Q: What does DFT (PBEsol) give for interstitial C at the 1/2⟨111⟩ screw dislocation in cubic Ta (Im-3m) (1/2⟨111⟩ dislocation, line along ⟨111⟩, one defect every 8.5 Å along the dislocation)?
A: The distance from C to its nearest atom (in the bulk) is 2.04 Å and the Löwdin charge of C (in the bulk) is -0.65 e.

Task: estimate the DFT (PBEsol) result for interstitial C at the 1/2⟨110⟩ 60° dislocation in cubic Cu (Fm-3m) (1/2⟨110⟩(111) slip system, dislocation line along ⟨110⟩, one defect every 7.6 Å along the dislocation).
Answer: distance from C to its nearest atom (in the bulk) 1.89 Å and Löwdin charge of C (in the bulk) -1.40 e

Q: What does DFT (r2SCAN) give for C on As's site at the As core of the 30° Shockley partial in cubic GaAs (F-43m) (Burgers vector 1/6⟨112⟩, line along ⟨110⟩, glide plane (111), core structure: glide set, with its core atoms paired along the line, one defect per 16.0 Å of line)?
A: The distance from C to its nearest atom (at the core, charge -1) is 2 Å, the Löwdin charge of C (at the core, charge -1) is -0.77 e, the distance of its best site from the core's centre (charge -1) is 4.4 Å and the excess Voronoi volume of its best site in the clean core (charge -1) is -4.8 %.

Task: estimate the DFT (r2SCAN) result for C on Si's site at the 30° Shockley partial in Si (Fd-3m) (Burgers vector 1/6⟨112⟩, line along ⟨110⟩, glide plane (111), core structure: glide set, with its core atoms paired along the line, one defect per 15.4 Å of line).
Answer: distance from C to its nearest atom (at the core, charge 0) 1.96 Å, Löwdin charge of C (at the core, charge 0) -0.80 e, distance of its best site from the core's centre (charge 0) 4.0 Å and excess Voronoi volume of its best site in the clean core (charge 0) -5.0 %

Q: What does DFT (PBEsol) give for interstitial C at the basal ⟨a⟩ edge dislocation in Ru (P63/mmc) (Burgers vector 1/3⟨11-20⟩, line along ⟨1-100⟩, glide plane (0001), one defect per 9.3 Å of line)?
A: The distance from C to its nearest atom (in the bulk) is 1.99 Å and the Löwdin charge of C (in the bulk) is -0.61 e.